Relaxed structures from a DFT study of these cases:
- Cu on Ga's site with added H near the interface of amorphous SiO2 on amorphous InGaZnO4
- Cu on Ga's site near the interface of amorphous SiO2 on amorphous InGaZnO4

They can include metastable forms and reference structures, such as a clean host or a free molecule. Learned potentials proposed many of the starting structures, and made any amorphous part.

A periodic cell (CuGa19HIn20O150Si35Zn20, charge +3), relaxed in r2SCAN:
246
Lattice="11 0 0 0 11 0 0 0 26.3236" pbc="T T T"
O 6.878 4.504 0.016
Si 9.335 10.061 0.123
O 7.639 9.911 0.215
O 4.729 10.24 0.16
O 6.728 1.849 0.411
O 9.77 0.518 0.534
Zn 8.863 2.125 0.535
O 1.562 7.435 0.513
O 4.647 3.692 0.595
Zn 0.436 5.769 0.586
Ga 6.299 0.111 0.751
O 2.141 2.458 0.757
O 2.067 10.35 0.844
In 5.382 5.756 0.899
O 9.524 6.017 0.99
O 6.539 7.489 1.183
O 10.028 9.001 1.177
In 8.555 7.586 1.789
Ga 0.952 8.712 1.844
Zn 3.035 3.823 1.964
O 9.136 3.215 2.127
In 1.922 0.955 2.213
O 1.116 4.705 2.195
O 6.107 10.769 2.541
O 4.341 5.365 2.701
Zn 4.688 9.332 2.652
Ga 10.765 3.569 2.846
O 2.831 8.407 2.812
O 0.111 7.446 3.075
O 6.077 2.794 3.237
O 0.776 10.184 3.19
Zn 7.924 2.405 3.317
O 3.55 10.906 3.349
O 0.528 1.994 3.398
O 3.208 2.523 3.487
O 8.195 8.508 3.622
Ga 5.585 4.466 3.789
Zn 3.758 6.957 3.755
O 7.051 5.578 3.897
Zn 0.918 5.872 3.866
Zn 7.509 10.277 3.853
In 5.081 1.164 4.04
Ga 2.326 9.744 4.108
O 8.582 0.858 4.235
O 5.208 8.216 4.31
O 10.445 4.471 4.508
In 10.657 0.572 4.662
In 10.022 8.122 4.693
Zn 6.924 7.375 4.782
O 2.501 6.102 4.993
Ga 2.564 2.141 5.172
In 8.473 4.865 5.279
O 6.306 10.898 5.36
O 1.717 0.528 5.47
O 4.832 4.53 5.481
O 7.329 3.156 5.749
O 2.714 9.007 5.714
O 10.193 9.853 5.716
O 8.683 6.881 5.803
O 4.249 1.766 5.96
Zn 5.171 9.334 5.978
O 0.307 7.044 6.069
O 1.875 3.488 6.343
Zn 10.857 3.558 6.304
Ga 3.208 4.903 6.292
In 7.909 1.156 6.402
O 10.06 1.778 6.377
Ga 2.029 7.488 6.5
Ga 5.727 3.51 6.783
O 6.313 7.973 6.978
O 9.463 4.718 7.265
In 2.125 10.451 7.264
O 3.294 6.412 7.44
Ga 10.101 6.53 7.379
Zn 10.037 9.84 7.608
O 4.345 10.099 7.632
Ga 4.593 0.93 7.686
O 6.162 1.862 7.729
O 3.976 3.867 7.877
O 6.475 4.928 7.872
Zn 5.302 6.604 7.942
O 8.092 10.496 7.899
Ga 7.633 8.688 8.004
O 9.385 8.038 8.225
O 1.734 8.556 8.192
O 2.848 1.214 8.373
Zn 10.375 1.615 8.362
Ga 2.354 3.007 8.402
O 0.397 10.937 8.372
O 8.518 2.268 8.616
Ga 8.007 4.105 8.636
O 0.482 6.057 8.7
O 0.54 3.185 8.847
In 2.337 6.924 9.416
Ga 6.938 1.505 9.537
O 4.583 7.542 9.592
Zn 4.821 4.089 9.733
Ga 10.749 4.678 9.698
O 5.233 0.575 9.796
In 4.789 9.551 9.811
O 8.923 5.133 9.886
H 9.873 7.722 9.908
O 7.197 8.515 9.889
Zn 0.974 9.708 9.954
O 6.595 3.324 10.061
O 3.139 3.097 10.221
O 3.557 5.565 10.613
Cu 7.962 6.816 10.568
O 2.861 10.133 10.714
O 10.384 10.624 10.709
In 3.074 1.154 10.784
O 9.562 7.679 10.85
In 8.502 9.839 10.938
O 6.451 5.898 11.016
O 7.758 0.844 11.116
O 1.474 8.063 11.08
O 0.607 5.09 11.315
O 9.676 2.891 11.417
Ga 4.711 6.769 11.476
Zn 2.409 4.25 11.571
Ga 10.473 1.222 11.665
O 1.232 1.758 11.864
In 7.641 3.183 11.921
O 7.191 5.465 12.125
O 4.782 8.577 12.054
In 0.216 6.984 12.343
O 5.684 2.825 12.724
Zn 10.748 3.99 12.68
In 2.705 9.123 12.735
O 3.589 1.079 12.834
O 7.621 9.425 12.803
O 9.861 0.265 13.215
O 4.444 5.915 13.186
Zn 7.847 0.489 13.253
O 10.358 8.602 13.42
O 5.946 0.205 13.534
Si 5.003 1.53 13.511
O 2.368 4.364 13.493
O 2.069 7.109 13.545
Ga 5.779 9.281 13.547
O 10.084 5.679 13.584
O 1.301 10.418 13.727
In 1.794 1.72 13.936
O 8.19 2.346 13.882
Si 2.974 5.821 13.936
Si 10.732 10.093 13.963
O 10.858 2.744 14.104
Zn 8.566 8.346 14.134
In 5.172 4.116 14.535
O 4.042 9.376 14.463
O 6.633 8.034 14.688
O 4.615 2.207 14.915
Si 9.44 2.659 14.905
O 6.647 5.302 15.014
Si 9.742 5.571 15.18
O 9.124 4.129 15.52
O 3.462 5.676 15.506
O 8.661 6.793 15.502
O 10.099 10.053 15.471
Si 6.973 6.725 15.607
O 1.922 1.961 15.9
O 9.602 1.582 16.084
O 0.054 5.771 16.081
Si 4.045 9.749 16.075
O 5.355 10.658 16.275
Si 9.416 0.058 16.575
O 2.733 10.546 16.552
O 7.833 10.763 16.578
O 4.54 3.916 16.941
O 4.262 8.428 16.959
Si 2.425 1.061 17.119
Si 3.489 5.162 17.078
O 6.485 6.974 17.108
Si 6.455 0.252 17.282
O 6.307 1.872 17.334
O 2 4.796 17.551
Si 0.521 5.487 17.61
O 3.752 1.605 17.888
Si 4.98 2.634 17.889
Si 5.155 7.469 17.903
O 10.043 10.773 18.014
O 4.178 6.189 18.102
O 1.308 1.03 18.274
O 0.623 6.955 18.271
O 10.495 4.548 18.431
O 6.332 10.669 18.782
Si 10.916 0.73 19.003
O 10.013 2.061 19.218
O 5.337 3.215 19.348
O 5.702 8.157 19.257
O 2.582 8.106 19.632
Si 10.283 3.569 19.719
Si 1.146 7.359 19.739
Si 5.793 9.658 19.921
O 0.202 0.005 20.401
O 3.099 3.994 20.409
O 4.27 9.986 20.362
O 0.123 8.37 20.474
O 0.626 3.499 20.601
O 1.326 6.008 20.595
Si 4.684 3.897 20.654
O 9.086 4.109 20.688
O 5.208 5.42 20.853
Si 3.274 8.841 20.911
Si 1.744 4.533 21.081
Si 0.535 9.715 21.301
O 6.669 9.757 21.264
O 2.098 9.587 21.723
O 4.02 7.693 21.794
O 4.988 3.034 21.981
Si 4.967 6.419 22.103
Si 8.818 3.95 22.279
O 7.551 2.997 22.543
O 6.436 6.944 22.485
O 1.892 4.61 22.684
O 10.737 9.837 22.675
O 6.013 0.829 22.847
Si 6.682 10.357 22.794
O 8.857 8.025 22.89
Si 6.099 2.424 22.98
O 10.176 3.423 22.983
O 8.515 5.384 23.053
O 8.252 10.585 23.151
O 4.324 5.529 23.325
Si 7.824 6.857 23.26
Si 9.383 9.475 23.424
Si 2.88 5.003 23.887
O 5.984 9.384 23.863
O 5.763 2.869 24.513
Si 10.57 3.397 24.558
O 2.302 6.304 24.689
O 0.725 2.299 24.835
O 2.947 3.661 24.82
O 7.555 6.898 24.878
O 9.714 9.448 25.001
O 2.835 9.043 25.087
O 2.983 0.87 25.186
O 10.893 4.873 25.2
O 9.113 3.121 25.271
Si 2.231 2.323 25.451
In 8.703 5.216 25.62
In 6.128 8.42 25.621
Si 2.735 7.514 25.674
Si 3.139 10.414 25.93
Si 5.947 3.166 26.089
O 4.29 7.196 26.129

A periodic cell (CuGa19HIn20O150Si35Zn20, charge +1), relaxed in r2SCAN:
246
Lattice="11 0 0 0 11 0 0 0 26.3236" pbc="T T T"
O 6.88 4.543 0.014
Si 9.329 10.079 0.109
O 4.746 10.285 0.102
O 7.633 9.954 0.174
O 6.725 1.889 0.402
O 9.762 0.55 0.468
O 1.563 7.466 0.512
Zn 8.85 2.156 0.604
O 4.641 3.744 0.585
Zn 0.447 5.787 0.601
Ga 6.301 0.151 0.729
O 2.162 2.486 0.736
O 2.093 10.397 0.812
In 5.404 5.8 0.922
O 9.536 6.031 0.993
O 6.606 7.5 1.175
O 10.018 9.034 1.175
In 8.612 7.592 1.863
Ga 0.971 8.723 1.879
Zn 3.036 3.861 1.968
In 1.932 0.984 2.199
O 9.108 3.219 2.196
O 1.113 4.725 2.197
O 6.112 10.789 2.502
O 4.351 5.397 2.699
Zn 4.676 9.366 2.666
O 2.784 8.442 2.825
Ga 10.756 3.592 2.869
O 0.067 7.452 3.067
O 0.79 10.233 3.142
O 6.077 2.833 3.184
O 3.559 10.927 3.311
O 0.525 2.009 3.373
Zn 7.926 2.446 3.469
O 3.211 2.543 3.46
O 8.229 8.544 3.672
Ga 5.612 4.501 3.783
Zn 3.743 6.993 3.75
O 7.073 5.62 3.912
Zn 0.899 5.892 3.906
Zn 7.467 10.287 3.861
In 5.081 1.202 4.004
Ga 2.311 9.82 4.14
O 5.214 8.227 4.239
O 8.623 0.812 4.252
O 10.447 4.504 4.511
In 10.702 0.582 4.676
In 10.053 8.14 4.745
Zn 6.919 7.408 4.839
O 2.515 6.119 4.978
Ga 2.616 2.189 5.175
In 8.479 4.916 5.331
O 6.233 10.909 5.29
O 1.818 0.543 5.414
O 4.848 4.555 5.464
O 7.356 3.138 5.623
O 2.78 9.005 5.695
O 10.703 9.782 5.726
O 8.706 6.93 5.83
O 4.312 1.857 5.946
Zn 5.114 9.343 5.936
O 0.331 6.99 6.088
O 1.914 3.531 6.309
Zn 10.904 3.594 6.329
Ga 3.237 4.935 6.297
In 7.96 1.204 6.383
O 10.142 1.805 6.354
Ga 2.045 7.505 6.505
Ga 5.724 3.477 6.74
O 6.305 7.955 6.87
In 2.119 10.449 7.246
O 9.499 4.734 7.25
O 3.332 6.433 7.428
Ga 10.13 6.543 7.443
O 8.287 10.423 7.412
Zn 10.14 9.765 7.569
O 4.356 10.105 7.616
Ga 4.593 0.936 7.699
O 6.195 1.83 7.666
O 6.577 4.914 7.719
O 4.011 3.884 7.894
Ga 7.612 8.767 7.882
Zn 5.396 6.577 7.955
O 1.761 8.546 8.173
O 2.833 1.223 8.275
O 9.341 8.04 8.256
Zn 10.392 1.586 8.367
Ga 2.392 2.999 8.412
O 0.422 10.922 8.397
O 8.518 2.207 8.549
Ga 8.031 4.085 8.634
O 0.529 6.059 8.719
O 0.573 3.178 8.787
In 2.417 6.935 9.422
Ga 6.88 1.512 9.51
O 4.679 7.472 9.604
O 6.978 9.165 9.581
O 5.142 0.677 9.744
Ga 10.793 4.645 9.675
Zn 4.813 4.072 9.795
In 4.871 9.544 9.772
O 9.001 4.968 9.91
H 9.749 7.697 9.94
O 6.615 3.358 9.953
Zn 0.996 9.713 9.993
O 3.133 3.057 10.229
O 3.573 5.534 10.646
O 2.92 10.123 10.704
O 10.38 10.598 10.72
In 3.159 1.133 10.887
O 9.568 7.766 10.911
In 8.472 9.798 10.874
Cu 8.086 6.645 11.037
O 7.718 0.849 11.068
O 1.512 8.049 11.063
O 0.6 5.061 11.319
O 9.739 2.763 11.432
O 6.493 5.782 11.41
Ga 4.796 6.681 11.527
Zn 2.381 4.24 11.556
Ga 10.546 1.125 11.751
In 7.703 3.046 11.796
O 1.279 1.734 11.914
O 4.745 8.497 12.077
In 0.202 6.982 12.301
O 5.676 2.599 12.427
O 7.069 5.013 12.573
Zn 10.668 3.978 12.656
In 2.694 9.034 12.735
O 7.55 9.422 12.724
O 3.57 1.063 12.977
Zn 7.83 0.414 13.244
O 4.392 5.786 13.231
O 9.838 0.18 13.26
Si 5.046 1.524 13.507
O 2.307 4.232 13.502
O 2.049 6.968 13.49
O 10.288 8.499 13.502
Ga 5.738 9.242 13.536
O 5.926 0.154 13.596
O 10.075 5.659 13.581
Zn 8.441 8.026 13.739
O 1.267 10.258 13.675
O 8.14 2.295 13.867
In 1.857 1.991 13.96
Si 2.925 5.69 13.991
Si 10.714 9.996 14.008
O 10.81 2.738 14.118
In 5.625 4.207 14.067
O 6.586 7.852 14.502
O 4.022 9.29 14.491
O 4.883 2.437 14.815
Si 9.38 2.624 14.893
Si 9.697 5.537 15.168
O 9.028 4.106 15.47
O 8.595 6.729 15.459
O 6.331 5.32 15.554
O 3.27 5.681 15.566
O 10.198 10.074 15.552
Si 6.929 6.767 15.684
O 2.038 2.051 15.931
O 9.552 1.582 16.106
O 10.996 5.712 16.099
Si 3.989 9.736 16.076
O 5.308 10.64 16.268
O 2.67 10.558 16.491
O 7.806 10.742 16.549
Si 9.395 0.042 16.578
Si 2.419 1.056 17.116
O 4.36 3.803 17.06
Si 3.479 5.137 17.085
O 6.563 7.381 17.121
O 4.154 8.479 17.062
Si 6.427 0.219 17.264
O 6.266 1.83 17.369
Si 0.487 5.51 17.629
O 1.985 4.896 17.678
Si 4.922 2.57 17.928
Si 5.151 7.531 17.913
O 3.745 1.465 17.968
O 4.313 6.159 18.027
O 9.947 10.793 18.064
O 1.234 1.038 18.207
O 0.511 6.997 18.274
O 10.467 4.562 18.46
O 6.316 10.605 18.759
Si 10.878 0.739 18.996
O 9.997 2.075 19.261
O 5.617 8.133 19.346
O 5.316 3.12 19.405
O 2.533 8.12 19.617
Si 10.27 3.584 19.741
Si 1.089 7.383 19.723
Si 5.757 9.656 19.933
O 0.231 0.022 20.389
O 3.085 4.021 20.425
O 4.237 10.001 20.389
O 0.081 8.392 20.485
O 0.61 3.522 20.633
O 1.286 6.033 20.578
Si 4.668 3.873 20.664
O 9.067 4.121 20.708
O 5.224 5.388 20.853
Si 3.248 8.832 20.897
Si 1.728 4.571 21.08
Si 0.521 9.732 21.3
O 6.646 9.796 21.268
O 2.077 9.563 21.735
O 3.991 7.667 21.766
O 4.941 3.033 22.018
Si 4.968 6.415 22.076
Si 8.794 3.959 22.295
O 6.434 6.962 22.447
O 7.52 3.013 22.55
O 1.882 4.679 22.682
O 10.716 9.878 22.667
Si 6.663 10.368 22.803
O 5.996 0.841 22.89
O 8.85 8.04 22.869
Si 6.071 2.438 23.001
O 10.143 3.426 23.009
O 8.501 5.4 23.052
Si 7.81 6.877 23.244
O 8.235 10.597 23.16
O 4.336 5.546 23.319
Si 9.371 9.488 23.42
Si 2.888 5.036 23.883
O 5.978 9.369 23.852
O 5.75 2.905 24.525
Si 10.561 3.423 24.581
O 2.332 6.33 24.704
O 0.725 2.33 24.831
O 2.949 3.682 24.793
O 7.544 6.92 24.857
O 9.709 9.438 24.993
O 2.987 0.902 25.141
O 2.844 9.067 25.072
O 10.899 4.909 25.191
O 9.121 3.155 25.326
Si 2.237 2.349 25.436
In 8.702 5.258 25.627
In 6.153 8.453 25.639
Si 2.748 7.55 25.687
Si 3.152 10.451 25.901
Si 5.944 3.208 26.098
O 4.301 7.245 26.162

A periodic cell (CuGa19HIn20O150Si35Zn20, charge +2, net moment 1 μB), relaxed in r2SCAN:
246
Lattice="11 0 0 0 11 0 0 0 26.3236" pbc="T T T"
O 6.87 4.524 0.036
Si 9.326 10.073 0.117
O 4.727 10.262 0.135
O 7.63 9.926 0.19
O 6.716 1.867 0.418
O 9.75 0.536 0.519
O 1.548 7.45 0.513
Zn 8.845 2.147 0.583
O 4.633 3.717 0.6
Zn 0.425 5.778 0.594
Ga 6.295 0.126 0.742
O 2.143 2.469 0.751
O 2.071 10.369 0.837
In 5.372 5.78 0.91
O 9.513 6.031 0.986
O 6.536 7.508 1.185
O 10.013 9.017 1.179
In 8.554 7.594 1.805
Ga 0.955 8.715 1.86
Zn 3.026 3.834 1.972
In 1.935 0.966 2.213
O 9.112 3.229 2.172
O 1.106 4.712 2.194
O 6.111 10.763 2.524
O 4.335 5.375 2.704
Zn 4.693 9.327 2.66
O 2.817 8.414 2.817
Ga 10.757 3.575 2.859
O 0.099 7.443 3.071
O 6.063 2.799 3.207
O 0.782 10.19 3.182
O 3.563 10.903 3.337
O 0.517 1.99 3.372
Zn 7.916 2.433 3.404
O 3.197 2.516 3.479
O 8.197 8.504 3.638
Ga 5.589 4.47 3.78
Zn 3.747 6.965 3.764
Zn 7.508 10.272 3.841
O 7.049 5.587 3.912
Zn 0.912 5.875 3.881
In 5.091 1.161 4.033
Ga 2.329 9.765 4.12
O 8.599 0.836 4.231
O 5.207 8.21 4.295
O 10.453 4.48 4.517
In 10.678 0.571 4.658
In 10.031 8.124 4.703
Zn 6.923 7.379 4.822
O 2.503 6.095 4.993
Ga 2.593 2.136 5.183
In 8.476 4.873 5.298
O 6.303 10.883 5.33
O 1.752 0.511 5.45
O 4.824 4.503 5.463
O 7.349 3.128 5.673
O 2.727 8.995 5.71
O 10.27 9.845 5.721
O 8.703 6.881 5.808
O 4.276 1.763 5.958
Zn 5.163 9.329 5.965
O 0.316 7.037 6.077
O 1.9 3.483 6.335
Zn 10.886 3.57 6.316
Ga 3.219 4.897 6.297
In 7.944 1.146 6.378
O 10.102 1.787 6.354
Ga 2.037 7.484 6.51
Ga 5.731 3.479 6.753
O 6.327 7.961 6.937
O 9.481 4.722 7.271
In 2.15 10.438 7.269
O 3.302 6.401 7.438
Ga 10.1 6.548 7.393
Zn 10.055 9.829 7.613
O 4.37 10.068 7.631
Ga 4.621 0.897 7.709
O 6.196 1.831 7.668
O 6.537 4.935 7.747
O 8.121 10.519 7.824
O 4.01 3.861 7.887
Zn 5.337 6.582 7.937
Ga 7.607 8.73 7.996
O 9.352 8.051 8.225
O 1.75 8.543 8.192
O 2.87 1.196 8.35
Zn 10.412 1.608 8.349
Ga 2.396 2.982 8.419
O 0.42 10.928 8.368
O 8.557 2.252 8.567
Ga 8.013 4.089 8.593
O 0.464 6.074 8.719
O 0.574 3.193 8.82
In 2.361 6.917 9.427
Ga 6.97 1.464 9.466
O 4.614 7.478 9.593
O 5.257 0.571 9.746
Ga 10.755 4.662 9.691
Zn 4.835 4.066 9.776
O 7.098 8.676 9.831
In 4.907 9.499 9.842
O 6.631 3.317 9.922
O 8.915 5.063 9.912
H 9.906 7.713 9.956
Zn 1.03 9.71 9.969
O 3.17 3.052 10.229
O 3.531 5.532 10.624
Cu 7.974 6.704 10.563
O 2.939 10.117 10.729
O 10.435 10.598 10.722
In 3.164 1.127 10.862
O 9.563 7.692 10.879
In 8.541 9.797 10.914
O 7.797 0.83 11.052
O 1.501 8.062 11.077
O 6.431 5.796 11.193
O 0.593 5.088 11.309
O 9.777 2.841 11.368
Zn 2.37 4.218 11.544
Ga 4.74 6.7 11.484
Ga 10.562 1.178 11.691
In 7.738 3.104 11.741
O 1.296 1.77 11.886
O 4.786 8.513 12.069
In 0.211 6.995 12.33
O 5.731 2.659 12.411
O 7.095 5.163 12.36
Zn 10.715 4.005 12.677
In 2.705 9.062 12.75
O 7.612 9.417 12.764
O 3.61 1.118 12.94
O 9.868 0.255 13.219
Zn 7.854 0.471 13.204
O 4.411 5.811 13.191
O 5.958 0.19 13.545
Si 5.082 1.567 13.483
O 2.311 4.26 13.484
O 2.077 6.998 13.493
O 10.348 8.585 13.455
Ga 5.772 9.271 13.544
O 10.083 5.69 13.588
O 1.31 10.366 13.691
O 8.169 2.366 13.807
In 1.867 1.959 13.947
In 5.665 4.243 13.995
Si 2.947 5.705 13.978
Si 10.751 10.083 13.974
O 10.831 2.762 14.115
Zn 8.542 8.284 14.053
O 4.04 9.329 14.472
O 6.632 7.99 14.633
O 4.932 2.482 14.786
Si 9.389 2.664 14.872
Si 9.718 5.567 15.177
O 6.403 5.36 15.441
O 9.038 4.139 15.464
O 3.315 5.684 15.546
O 8.637 6.782 15.495
O 10.133 10.09 15.488
Si 6.959 6.8 15.712
O 2.073 2.039 15.91
O 9.526 1.599 16.065
O 0.022 5.726 16.096
Si 4.016 9.753 16.072
O 5.317 10.686 16.243
O 2.69 10.551 16.512
Si 9.383 0.068 16.562
O 7.804 10.743 16.565
O 4.407 3.825 17.05
O 4.226 8.481 17.026
Si 2.444 1.063 17.117
Si 3.49 5.136 17.075
O 6.587 7.287 17.19
Si 6.424 0.236 17.273
O 6.291 1.847 17.38
O 1.995 4.867 17.643
Si 0.506 5.504 17.63
Si 4.947 2.593 17.934
Si 5.158 7.52 17.934
O 3.769 1.487 17.959
O 4.278 6.174 18.035
O 9.989 10.807 18.018
O 1.256 1.07 18.201
O 0.546 6.989 18.274
O 10.474 4.563 18.452
O 6.291 10.605 18.756
Si 10.897 0.751 18.98
O 9.998 2.075 19.242
O 5.329 3.141 19.412
O 5.605 8.139 19.362
O 2.542 8.123 19.633
Si 10.267 3.584 19.735
Si 1.102 7.378 19.732
Si 5.745 9.663 19.945
O 0.236 0.014 20.363
O 3.082 4.009 20.416
O 4.23 10.01 20.411
O 0.081 8.383 20.482
O 0.605 3.516 20.626
O 1.294 6.025 20.585
Si 4.665 3.882 20.67
O 9.065 4.12 20.703
O 5.201 5.404 20.864
Si 3.241 8.84 20.92
Si 1.728 4.557 21.078
Si 0.51 9.731 21.291
O 6.645 9.802 21.273
O 2.06 9.567 21.747
O 3.982 7.679 21.796
O 4.937 3.047 22.026
Si 4.953 6.421 22.096
Si 8.79 3.959 22.291
O 6.422 6.961 22.469
O 7.515 3.015 22.551
O 10.685 9.893 22.645
O 1.881 4.648 22.682
Si 6.645 10.374 22.81
O 5.982 0.846 22.887
O 8.84 8.042 22.893
Si 6.067 2.442 23.003
O 10.141 3.424 23.003
O 8.496 5.398 23.062
O 8.211 10.596 23.19
O 4.322 5.545 23.337
Si 7.802 6.873 23.257
Si 9.36 9.496 23.426
Si 2.874 5.021 23.887
O 5.942 9.381 23.857
O 5.75 2.897 24.534
Si 10.551 3.407 24.575
O 2.297 6.316 24.697
O 0.712 2.314 24.84
O 2.935 3.673 24.811
O 7.529 6.912 24.874
O 9.723 9.46 24.997
O 2.824 9.056 25.083
O 2.971 0.885 25.169
O 10.88 4.889 25.2
O 9.103 3.134 25.306
Si 2.222 2.337 25.447
In 8.687 5.235 25.619
In 6.114 8.438 25.624
Si 2.724 7.531 25.678
Si 3.134 10.432 25.92
Si 5.937 3.188 26.108
O 4.277 7.217 26.142

A periodic cell (CuGa19HIn20O150Si35Zn20, charge +1, net moment 2 μB), relaxed in r2SCAN:
246
Lattice="11 0 0 0 11 0 0 0 26.3236" pbc="T T T"
O 6.889 4.569 0.012
Si 9.325 10.093 0.085
O 4.745 10.313 0.091
O 7.632 9.999 0.182
O 9.801 0.56 0.408
O 6.739 1.921 0.44
Zn 8.879 2.151 0.508
Zn 0.474 5.815 0.535
O 1.562 7.503 0.515
O 4.656 3.775 0.596
Ga 6.282 0.178 0.736
O 2.161 2.535 0.721
O 2.092 10.44 0.823
In 5.419 5.823 0.956
O 9.574 6.06 0.968
O 6.661 7.493 1.143
O 10.015 9.064 1.162
In 8.65 7.592 1.886
Ga 0.917 8.763 1.879
O 9.1 3.303 2.047
Zn 3.027 3.899 1.973
In 1.907 1.038 2.183
O 1.102 4.785 2.166
O 6.047 10.842 2.509
O 4.31 5.444 2.713
Zn 4.607 9.433 2.679
Ga 10.716 3.668 2.798
O 2.699 8.496 2.835
O 10.949 7.532 3.086
Zn 7.853 2.539 3.227
O 6.007 2.902 3.226
O 0.702 10.272 3.162
O 0.457 2.067 3.292
O 3.156 2.551 3.439
O 3.503 10.967 3.35
O 8.143 8.596 3.635
Zn 3.666 7.041 3.748
Ga 5.565 4.571 3.84
Zn 0.827 5.966 3.84
Zn 7.459 10.368 3.823
O 7.02 5.703 3.869
O 8.516 0.987 4.142
In 5.027 1.258 4.052
Ga 2.234 9.879 4.146
O 5.122 8.297 4.258
O 10.345 4.614 4.414
In 10.593 0.67 4.595
Zn 6.846 7.486 4.815
In 9.943 8.252 4.772
O 2.394 6.209 4.956
Ga 2.494 2.196 5.147
In 8.419 4.993 5.31
O 6.26 10.975 5.295
O 1.645 0.558 5.42
O 4.797 4.667 5.508
O 7.25 3.32 5.722
O 2.61 9.079 5.718
O 10.004 10.027 5.736
O 8.6 6.99 5.841
O 4.136 1.774 5.944
Zn 5.079 9.442 5.929
O 1.776 3.622 6.08
O 0.193 7.179 6.129
O 10.09 1.946 6.227
Zn 10.841 3.737 6.218
In 7.901 1.329 6.292
Ga 3.103 4.952 6.252
Ga 1.937 7.562 6.495
Ga 5.647 3.647 6.876
O 6.22 8.05 6.882
O 9.46 4.835 7.276
In 2.067 10.547 7.288
O 3.172 6.471 7.392
Ga 9.969 6.711 7.473
O 6.126 1.933 7.609
O 4.262 10.157 7.572
Ga 4.561 0.981 7.728
Zn 9.895 10.01 7.665
O 3.877 3.951 7.78
O 7.89 10.724 7.846
O 6.486 5.016 7.933
Zn 5.19 6.676 7.873
Ga 7.452 8.862 7.987
Zn 10.489 1.776 8.227
O 9.199 8.246 8.24
O 1.655 8.657 8.212
O 0.322 0.042 8.389
O 2.809 1.276 8.425
O 8.604 2.257 8.359
Ga 2.51 3.089 8.614
Ga 7.992 4.028 8.606
O 0.369 6.221 8.725
O 0.676 3.306 8.807
Ga 7.106 1.21 9.235
In 2.269 7.002 9.411
O 4.456 7.511 9.517
Ga 10.791 4.744 9.623
O 5.198 0.618 9.661
O 6.87 8.866 9.742
H 6.168 5.604 9.781
In 4.826 9.533 9.784
O 6.87 3.072 9.94
O 8.957 4.994 9.885
Zn 0.938 9.6 9.936
O 3.304 3.056 10.39
Zn 5.154 3.535 10.572
O 3.175 5.697 10.736
O 2.906 10.034 10.717
O 7.793 0.561 10.848
O 6.083 5.547 10.758
O 10.352 10.267 10.797
In 3.108 1.043 10.882
In 8.422 9.523 10.959
O 1.374 8.031 11.138
O 0.474 4.951 11.325
O 9.804 2.479 11.375
Cu 8.006 5.76 11.359
Ga 4.625 6.636 11.364
Zn 2.284 4.235 11.58
O 9.037 7.218 11.717
Ga 10.579 0.844 11.754
In 7.797 2.482 11.809
O 1.281 1.548 11.884
O 4.766 8.399 12.052
O 5.69 2.497 12.269
In 0.222 6.855 12.398
Zn 10.503 3.821 12.599
O 7.694 4.493 12.67
In 2.698 8.912 12.739
O 7.616 9.373 12.891
O 3.596 1.075 12.982
O 4.558 5.592 13.104
O 9.916 0.008 13.345
O 2.213 6.828 13.44
O 5.94 0.084 13.524
Si 5.095 1.475 13.459
O 2.402 4.113 13.506
Ga 5.768 9.11 13.522
Zn 8.555 7.811 13.623
O 10.246 5.474 13.663
O 10.443 8.364 13.699
O 1.375 10.189 13.747
Zn 7.914 0.116 13.789
In 1.869 1.937 13.944
Si 3.103 5.549 13.935
O 8.197 2.032 14.012
In 5.994 4.17 13.975
O 10.834 2.629 14.096
Si 10.839 9.877 14.12
O 6.623 7.666 14.424
O 4.088 9.188 14.49
O 5.145 2.446 14.722
Si 9.461 2.506 14.958
Si 9.777 5.41 15.206
O 8.669 6.613 15.419
O 9.083 3.986 15.513
O 3.438 5.6 15.513
O 6.396 5.234 15.608
Si 7.013 6.683 15.667
O 10.357 10.021 15.675
O 2.136 1.957 15.916
O 0.058 5.636 16.138
Si 4.068 9.656 16.066
O 9.725 1.527 16.208
O 5.389 10.579 16.221
O 7.891 10.75 16.422
O 2.748 10.463 16.496
Si 9.498 10.987 16.642
Si 3.6 5.077 17.043
Si 2.469 0.959 17.109
O 4.405 3.697 17.061
O 6.681 7.362 17.085
O 4.263 8.425 17.078
Si 6.505 0.158 17.218
O 6.308 1.754 17.391
Si 0.588 5.48 17.647
O 2.102 4.911 17.656
Si 4.956 2.485 17.95
Si 5.275 7.467 17.897
O 3.78 1.374 17.991
O 4.465 6.078 17.984
O 1.245 0.906 18.163
O 9.906 10.736 18.171
O 0.565 6.975 18.274
O 10.585 4.522 18.484
O 6.458 10.484 18.688
Si 10.916 0.688 19.026
O 10.075 2.048 19.273
O 5.732 8.052 19.344
O 5.339 3.046 19.427
O 2.593 8.094 19.587
Si 1.147 7.369 19.716
Si 10.338 3.556 19.757
Si 5.858 9.59 19.892
O 4.329 9.955 20.305
O 0.291 0.018 20.435
O 3.121 3.998 20.438
O 0.157 8.386 20.49
O 1.337 6.017 20.569
O 0.655 3.502 20.681
Si 4.702 3.831 20.673
O 9.101 4.096 20.677
Si 3.325 8.815 20.849
O 5.273 5.342 20.856
Si 1.773 4.563 21.095
O 6.71 9.788 21.243
Si 0.606 9.714 21.319
O 4.048 7.648 21.729
O 2.176 9.565 21.703
O 4.958 3.009 22.041
Si 5.02 6.398 22.055
Si 8.82 3.962 22.265
O 6.481 6.964 22.406
O 7.541 3.026 22.54
O 1.926 4.709 22.694
O 10.82 9.824 22.705
O 8.898 8.038 22.83
Si 6.741 10.367 22.776
O 6.064 0.832 22.89
Si 6.108 2.43 23.01
O 10.175 3.434 22.97
O 8.538 5.407 23.008
O 8.323 10.604 23.091
Si 7.853 6.88 23.208
O 4.383 5.565 23.323
Si 9.428 9.474 23.395
O 6.077 9.365 23.837
Si 2.935 5.062 23.89
O 5.787 2.889 24.539
Si 10.582 3.456 24.54
O 2.377 6.348 24.728
O 0.745 2.368 24.808
O 2.99 3.703 24.79
O 7.578 6.924 24.82
O 9.685 9.416 24.983
O 2.989 0.929 25.14
O 10.911 4.942 25.149
O 2.844 9.095 25.083
O 9.13 3.189 25.265
Si 2.251 2.383 25.425
In 8.711 5.277 25.625
In 6.197 8.457 25.632
Si 2.767 7.581 25.709
Si 3.15 10.482 25.906
Si 5.957 3.234 26.108
O 4.317 7.29 26.2
